Crystal	Space group	Case	Functional	Average nearest-neighbour interatomic distance [Å]	Mean Ti-site bond distance (CN = 6) [Å]
BaCaTi2O6	P4/mmm	on the lattice of BaCaHf2O6	DFT-r2SCAN	2.202	2.058